DFT results

* AgHg2AsCl2 (space group I-42d): r2SCAN+D4 magnetic moment 0.00 μB per atom
* YbGa₃ (space group P6₃/mmc, #194): r2SCAN volume 18.9 Å³ per atom
* RbK3Nb4N8 (space group P-4): HSE06 volume 18.6 Å³ per atom
* Cs₂KO(NO₂) (space group I4cm, #108): r2SCAN+rVV10 asymmetry η of the gradient at K 0.00, quadrupole coupling of ³⁹K 13.51 MHz